Simulation summary

Rb3Ca2Br3Cl4 (space group Immm)
functional: r2SCAN + SOC
band gap E_g including spin-orbit coupling (r2SCAN): 5.13 eV

PoS2 (space group C2/m)
functional: r2SCAN + SOC
band gap E_g including spin-orbit coupling (r2SCAN): 0.84 eV